Calculated properties

Formula; Symmetry; System; Method; Remark; Isotropic hyperfine parameter a for ¹¹B [MHz]; ¹¹B anisotropic hyperfine constant b (A∥ = a + 2b) [MHz]
boron nitride; F-43m; Co replacing B (Co(B)), charge 0, spin 1, about Cs symmetry, nucleus: B with 4 N at 1.51 to 1.57 Å, 2.63 Å from the atom with the most spin; r2SCAN on HSE06 geometries; in a test radical the isotropic part was over 25% off the all-electron value; 0.54; 1.05